Calculated properties

With r²SCAN, we obtain for RbGd(SO4)2·H2O (space group P2_1/c, monoclinic) an energy of the next same-spin conduction band above the lowest conduction band of 0.00 eV, a separation between E_c↑ and E_c↓ of 1.46 eV, a m_h of 31 m0, a hole DOS mass m_dh of 15 m0, a N_v at 300 K of 1.5e+21 cm^-3 and an energy offset ΔE to the next same-spin valence band of 0.00 eV.
With r²SCAN, we obtain for Zr2NiAs (space group P2_1/m, monoclinic) a first-neighbor distance r(Ni–As) of 2.41 Å and a first-neighbor distance r(Zr–Ni) of 2.67 Å.